First-principles data

F_Te point defect in suspended monolayer GaTe was studied in rev-vdW-DF2 (remark: not checked against measurements), where its E^f[D^0] with F$_2$ gas and solid Te as reservoirs equals -1.52 eV.
oxygen interstitial near the heterointerface of an amorphous Al$_2$O$_3$ film on amorphous SiO$_2$ (2.0 Å into the amorphous Al2O3 from interface 1, bonded to 3 Al at charge +2, bonded to 4 Al at charge -2) was studied in TASK (remark: one site in one model; one charge is only metastable; includes a wider rearrangement of the stack; the defect moves or rebonds away from this site; not converged with the cell's size; the same calculation in HSE06 missed its lab check), where its (+2/+1) charge transition level above the VBM of amorphous Al$_2$O$_3$ equals -1.64 eV.
Within r2SCAN, Cu at the Ce position in ceria (cerium dioxide) (remark: the spin is unsure) is found to have a number of unpaired electrons per defect of charge +5 of 2, a number of unpaired electrons per defect of charge +3 of 0.0, a number of unpaired electrons per defect of charge +2 of 1 and a number of unpaired electrons per defect of charge -1 of 0.0.
Mg-substituted wurtzite AlN, 18.8% on cation sites, with 6.25% of N sites vacant to compensate (stress-free, one quasi-random Al39Mg9N45 cell, uniform polarization reversal through the layered hexagonal structure) was studied in r2SCAN+rVV10, where its spontaneous polarization P$_s$ (half the switched charge along c) equals 111.3 μC cm⁻², its mean distance moved by the anions relative to the cations equals 1.080 angstrom and its path-averaged Z* per anion equals -2.99 e.
The reaction O-WF5* + tBuOH → O-WF4(OtBu)* + HF (co-reactant's ligand exchange; following O-H* + WF6 → O-WF5* + HF; the grafted W is bonded to one O of the surface) on α-cristobalite SiO$_2$(101) slab with 4.9 single Si–OH groups per square nanometer of surface (1.63 nm² cell) was studied in r2SCAN+rVV10 (remark: this method missed its lab check on barriers; a higher saddle may lie on the way), where its activation energy from the adsorbed state equals 1.06 eV, its ΔE‡ relative to separated reactants equals 0.05 eV and its back-reaction barrier from the surface-bound products equals 0.71 eV.
Cd at the Si position in NbSi$_2$ (niobium disilicide) [No. 180] (rich limits set by the pure elements or spontaneous vacancies, ignoring other compounds) was studied in RPBE on r2SCAN geometries (remark: not checked against measurements), where its defect formation energy of dissolved Cd, Nb-rich chemical potentials, bulk Cd reference equals 1.43 eV and its defect formation energy of dissolved Cd, Si-rich chemical potentials, bulk Cd reference equals 2.22 eV.
A Ga substitutional paired with an Au substitutional in silicon-I (net spin 2 μB at charge 0 and 1 μB at charge -1) was studied in DD-r2SCAN (remark: the spin is unsure), where its trap level E$_t$ − E$_v$ (0/-1) equals 0.67 eV and its trap depth E$_c$ − E$_t$ (0/-1) equals 0.48 eV.
Zr on Mg's site in MgZn3Se4 [P-43m] (an ordered alloy) was studied in HSE06, where its emission FWHM at room temperature for hole capture in charge state +1 equals 0.32 eV.
A surface Ti atom (bonded to 5 O and H; 0.9 Å below the adsorbate-free surface's top heavy atom) beside intact adsorbed trisilylamine on bare anatase TiO2(101) (coverage 0.86 per nm²) was studied in r2SCAN ΔSCF on r2SCAN+rVV10 geometries (remark: its lab check passed, but had no case like this; its calibration, in a metal, may not carry over; at best metastable, as a reacted form is lower; less sure, as electrons probably drifted into a level that the hole pulls down; less sure for a transition metal in a compound), where its Ti 2p3/2 binding energy (referenced to the vacuum level of the adsorbate-free surface, calibrated to one measured line) equals 463.24 eV.
Al at the Si position paired with Al at the Si position in beta-silicon nitride (in its lowest form at each charge) was studied in DD-r2SCAN (remark: not checked against measurements), where its defect relaxation volume in charge state -1 at E$_F$ = E$_{VBM}$ equals 9.4 Å^3 and its relaxation volume for q = -1, E$_F$ at the CBM equals 7.2 Å^3.
diffusion of the pair of substitutional Ti and a vacancy on Al sites along the (211) twin boundary in θ-CuAl2 was studied in RPBE (remark: not checked against measurements), where its point-defect segregation energy from bulk CuAl$_2$ (negative if exothermic) equals -0.30 eV.
Within r2SCAN on HSE06 geometries, Mg on Al's site next to N on O's site in theta-Al2O3 [C2/m] (charge +1, spin 1/2, on the O site with 3 Al at a mean 1.83 Å and the Al site with 6 O at a mean 1.93 Å, about C1 symmetry, nucleus: O with 1 N at 1.38 Å and 2 Al at 1.86 to 2.23 Å, 1.38 Å from the atom with the most spin) is found to have an eQV_zz/h at the ¹⁷O nucleus of -11.9 MHz and a Voronoi atomic spin population ρ of 0.193 electrons.
An O atom (bonded to 4 In; 3.64 Å from the defect) at an O vacancy (charge +2; the missing O was bonded to 4 In; nearest metals In at 2.1 Å, In at 2.1 Å, In at 2.6 Å, In at 3.0 Å and In at 3.5 Å) in amorphous form of In$_2$O$_3$ was studied in r2SCAN (remark: such values missed their lab check; a learned potential made the glass), where its electric quadrupole coupling constant C_Q of the O-17 nucleus equals 5.06 MHz and its EFG asymmetry parameter η equals 0.36.
iron-doped 2H-MoS$_2$ (P63/mmc) at a doping level of 7.7×10²⁰ atoms/cm³ (4.17% Mo-site substitution) (bulk layered crystal, periodic array of neutral dopants, at the undoped r2SCAN+rVV10 lattice, site symmetry mm2, no spin-orbit coupling) was studied in r2SCAN on r2SCAN+rVV10 geometries (remark: not checked against measurements; another form is close in energy, and other methods may prefer it; other states lie between the host-like edges), where its calculated gap between occupied and unoccupied bands of the doped supercell at the sampled k-points equals 0.275 eV.
Within rev-vdW-DF2, an ordered monolayer of the alkyne C6H10 (R-C≡CH → RCC* + ½ H2, R = butyl) on bare Ta(110) (4.35 molecules per nm², 1 per cell) is found to have a n(gauche) for the tail bonds of 0 per cell, an average number of bonds anchoring the adsorbate to the surface of 6 per molecule and an average distance from the adsorbate's C to the surface Ta atoms it is bonded to of 2.24 angstrom.
Within harmonic transition-state theory on rev-vdW-DF2, the reaction Mo((CH3)3CN)2(N(CH3)2)2* → Mo((CH3)3CN)2(CH3NCH2)(N(CH3)2)* + H* on Mo(110) precovered with 2.3 (CH3)3CN per nm² (1.75 nm² cell) (remark: this method missed its lab check on clean surfaces' barriers; may be too fast, as any rise to the separated fragments isn't counted) is found to have a log10 k$_{fwd}$ (s⁻¹) at 200 °C of 8.2, a log10 k$_{fwd}$ (s⁻¹) at 300 °C of 9.0 and a log10 k$_{fwd}$ (s⁻¹) at 400 °C of 9.5.